compound  space group  experiment  theory  result
LuTaO4  P21/c  LuTaO4 (phase not stated): density = 9.75 g/cm³  DFT-r2SCAN  theoretical density 10.17 g/cm3; E<sub>hull</sub> (compound itself excluded from the hull) 62 meV/atom; cohesive energy per atom 7.40 eV per atom
Sc<sub>2</sub>IrO<sub>6</sub>  #136  -  DFT-r2SCAN  theoretical density 5.98 g/cm3; E<sub>hull</sub> (compound itself excluded from the hull) 47 meV/atom; cohesive energy per atom 6.00 eV per atom
HfOsIrSn  F-43m  -  DFT-PBE  theoretical density 16.22 g/cm3; cohesive energy per atom 6.62 eV per atom; D(E<sub>F</sub>) 0.80 per eV per atom
Rb2NaNiCl6  Fm-3m, no. 225  -  r2SCAN+rVV10  theoretical density 3.14 g/cm3; cohesive energy per atom 3.26 eV per atom; D(E<sub>F</sub>) 0.474 per eV per atom
praseodymium oxytelluride (Pr<sub>2</sub>O<sub>2</sub>Te)  #139  -  DFT-PBE  theoretical density 6.61 g/cm3; E<sub>hull</sub> (compound itself excluded from the hull) -152 meV/atom
AcAlF<sub>6</sub>  #148  -  r2SCAN+rVV10  theoretical density 6.43 g/cm3; E<sub>hull</sub> (compound itself excluded from the hull) -9 meV/atom; cohesive energy per atom 5.89 eV per atom
Ge3Sb4O12  R3  -  DFT-PBE  theoretical density 2.64 g/cm3; E<sub>hull</sub> (compound itself excluded from the hull) 66 meV/atom; cohesive energy per atom 4.52 eV per atom
Cs<sub>5</sub>GdO<sub>4</sub>  #82  -  DFT-PBE  theoretical density 4.07 g/cm3; E<sub>hull</sub> (compound itself excluded from the hull) 36 meV/atom; cohesive energy per atom 3.57 eV per atom
Ti<sub>2</sub>NbAu  #40  -  DFT-r2SCAN  theoretical density 9.50 g/cm3; E<sub>hull</sub> (compound itself excluded from the hull) -14 meV/atom; cohesive energy per atom 5.14 eV per atom; D(E<sub>F</sub>) 0.74 per eV per atom
Sc3As2  P4/mbm  -  DFT-r2SCAN  theoretical density 4.77 g/cm3; E<sub>hull</sub> (compound itself excluded from the hull) 43 meV/atom; cohesive energy per atom 4.85 eV per atom; D(E<sub>F</sub>) 0.52 per eV per atom
RbAl<sub>2</sub>AsO<sub>6</sub>  #162  -  r2SCAN+rVV10  theoretical density 3.69 g/cm3; E<sub>hull</sub> (compound itself excluded from the hull) 73 meV/atom; cohesive energy per atom 5.34 eV per atom
GdCo<sub>2</sub>Ni<sub>3</sub>  #191  -  DFT-r2SCAN  theoretical density 9.24 g/cm3; E<sub>hull</sub> (compound itself excluded from the hull) 106 meV/atom; cohesive energy per atom 4.68 eV per atom; D(E<sub>F</sub>) 1.38 per eV per atom
hafnium monosilicide (HfSi)  #221  HfSi (FeB type, Pnma): density = 10.27 g/cm³  DFT-r2SCAN  theoretical density 9.79 g/cm3; cohesive energy per atom 5.71 eV per atom; D(E<sub>F</sub>) 1.19 per eV per atom
MnP2O6  Ibam  MnP2O6 (amorphous): density = 2.92 g/cm³ (melt-quenched glass)  r2SCAN+rVV10  theoretical density 2.77 g/cm3; cohesive energy per atom 5.35 eV per atom
Gd5Ge3C  P63/mcm  -  DFT-r2SCAN  theoretical density 8.06 g/cm3; E<sub>hull</sub> (compound itself excluded from the hull) 36 meV/atom; cohesive energy per atom 5.14 eV per atom; D(E<sub>F</sub>) 0.63 per eV per atom
vanadium monoxide (VO)  #63  VO (Fm-3m): density = 5.76 g/cm³ (288 to 298 K)  r2SCAN+U+rVV10  theoretical density 5.63 g/cm3; E<sub>hull</sub> (compound itself excluded from the hull) 34 meV/atom
Li<sub>2</sub>PdF<sub>5</sub>  #9  -  DFT-r2SCAN  theoretical density 3.35 g/cm3; cohesive energy per atom 3.75 eV per atom
MnOs  #141  -  DFT-r2SCAN  theoretical density 15.18 g/cm3; E<sub>hull</sub> (compound itself excluded from the hull) 71 meV/atom; cohesive energy per atom 5.71 eV per atom; D(E<sub>F</sub>) 0.78 per eV per atom
NaV<sub>2</sub>SiO<sub>6</sub>  #5  -  r2SCAN+U  theoretical density 3.61 g/cm3
ordered Cs<sub>0.5</sub>Li<sub>1.5</sub>HgS<sub>2</sub>  #156  -  r2SCAN+rVV10  theoretical density 5.15 g/cm3; E<sub>hull</sub> (compound itself excluded from the hull) 80 meV/atom; cohesive energy per atom 2.91 eV per atom
T′-phase lanthanum cuprate  -  La2CuO4 (Cmce): density = 7.03 g/cm³ (single crystal, annealed in N2)  DFT-r2SCAN  theoretical density 6.69 g/cm3; E<sub>hull</sub> (compound itself excluded from the hull) -8 meV/atom; cohesive energy per atom 6.18 eV per atom
defect pyrochlore silver antimonate  -  -  DFT-r2SCAN  theoretical density 6.78 g/cm3; E<sub>hull</sub> (compound itself excluded from the hull) -54 meV/atom; cohesive energy per atom 3.94 eV per atom
Cs<sub>2</sub>FeSbS<sub>4</sub>  #5  -  r2SCAN+rVV10  theoretical density 3.49 g/cm3; E<sub>hull</sub> (compound itself excluded from the hull) 64 meV/atom; cohesive energy per atom 3.63 eV per atom
Ca<sub>4</sub>SiSBr<sub>2</sub>  #74  -  r2SCAN+rVV10  theoretical density 2.91 g/cm3; E<sub>hull</sub> (compound itself excluded from the hull) 51 meV/atom; cohesive energy per atom 4.11 eV per atom